Simulation summary

tetragonal BiAg$_7$Mg$_8$ (space group P4/mmm, #123) | r²SCAN | modulus of rigidity 21 GPa | E 57 GPa
monoclinic Hf$_6$La$_2$BaN$_9$ (space group C2/m, #12) | r²SCAN | modulus of rigidity 136 GPa | E 329 GPa